Task: estimate the PBEsol on HSE06 geometries result for a vanadium substitutional in diamond cubic silicon (charge -1, spin 1, about Td symmetry).
Answer: net spin on all the Si atoms 0.19 electrons and net spin on all the V atoms 1.81 electrons

Task: estimate the PBE0-D3(BJ)//ωB97X-D3(BJ) result for the gas-phase ion-pair formation e⁻ + TaCl4(OiPr) → TaCl4⁻ + OiPr⁺ (rearranged) + e⁻ (remark: not checked against measurements; a ground state's spin is unsure).
Answer: thermochemical threshold energy at 0 K 7.95 eV

Q: What does r²SCAN+rVV10 give for the reaction O-H* + Mo(cht)(CO)3 → O-Mo(CO)3(cht·H)* (Mo(cht)(CO)3 = tricarbonyl(cycloheptatriene)molybdenum) at a full inhibitor layer of bis(dimethylamino)dimethylsilane (bound by SiMe2(NMe2)2 + H* → SiC4H12N* + C2H7N; 2.1 per nm²), less one molecule per cell, on amorphous SiO2 surface bearing 4.1 OH groups per nm² (1.45 nm² cell) (remark: not checked against measurements; a lower path may exist; one patch of a glass that a learned potential made; the reference layer relaxed to a lower form; the slab has a lower form)?
A: The transition-state energy (relative to the separated reactants) is 0.82 eV, the activation barrier (from the adsorbed state) is 1.63 eV and the shift of the transition-state energy by the inhibitor (inhibited less uninhibited surface, each at its best site) is 0.77 eV.

Task: estimate the rev-vdW-DF2 result for CH2C(CH2)NC(CH3)NCCH2 adsorbed on Ni-terminated δ-Ni2Si(100) (axes b < a < c).
Answer: shortest bond from adsorbate C to surface Ni 1.91 Å, shortest bond from adsorbate N to surface Si 1.87 Å, shortest bond from adsorbate N to surface Ni 1.94 Å, longest C-C bond length within the adsorbate 1.50 Å and longest C-N bond length within the adsorbate 1.43 Å

Q: What does RPBE//r²SCAN+rVV10 give for the reaction Ir(acac)3* → Ir(acac)3(g) at the added Ir atom (originally bonded to 3 Ir) on Ir(111) with an adatom (1.59 nm² cell) (remark: not checked against measurements; a state may be metastable)?
A: The desorption energy of the etch product is -1.78 eV.

Task: estimate the r²SCAN+rVV10 result for a top Zr atom (originally bonded to 6 F) carrying 2 CH3 (the surface has 2 F fewer) on β-ZrF4(-111) (1.80 nm² cell).
Answer: Bader charge of the Zr atom 2.52 e, total Bader charge of the ligands -0.91 e, outward displacement of the Zr atom 0.13 Å, length of the Zr atom's shortest bond to the surface 2.13 Å and number of the Zr atom's remaining bonds to the surface 4

Task: estimate the DFT (r2SCAN) result for an unsupported 0.22-nm-thick nanosheet with (0001) faces, made of osmium (P63/mmc) (1 atomic layer, 300 K, current along [1-100]) (remark: not checked against measurements; the relaxation wasn't fully converged; magnetic here, unlike the bulk, perhaps spuriously; functionals differ widely on its moments; a lower magnetic state may have been missed).
Answer: ballistic conductance per width (Fermi level shifted by -0.2 eV) 9.32 G₀/nm, ballistic conductance per width (Fermi level shifted by -0.1 eV) 9.07 G₀/nm, ballistic conductance per width (Fermi level shifted by +0.1 eV) 8.90 G₀/nm and ballistic conductance per width (Fermi level shifted by +0.2 eV) 8.58 G₀/nm

Task: estimate the binary-encounter-Bethe (BEB) theory on Hartree-Fock orbitals with an ωB97M-V threshold result for gaseous P(NMe2)3 (name: tris(dimethylamino)phosphine) (remark: not checked against measurements).
Answer: electron-impact ionization rate coefficient (Maxwellian electrons, kT = 2 eV) 9.9e-16 m³/s, electron-impact ionization rate coefficient (Maxwellian electrons, kT = 3 eV) 6.2e-15 m³/s, electron-impact ionization rate coefficient (Maxwellian electrons, kT = 5 eV) 3.6e-14 m³/s and electron-impact ionization rate coefficient (Maxwellian electrons, kT = 10 eV) 1.8e-13 m³/s